Computed values

When the etch step *Zn + *OH + HCl(g) + H2O(g) → *Zn-Cl + H2O(g) + H2O(g) (HCl turning OH into H2O, with H2O as the proton's relay, with its Cl going to Zn) on amorphous InGaZnO4 with an OH coverage of 6.9 nm⁻² (1.16 nm² cell) is calculated with r²SCAN+rVV10 (remark: one patch of a glass that a learned potential made; the surface is metastable, as it has a lower form), the length of the newly formed Zn-Cl bond in the product is 2.36 angstrom.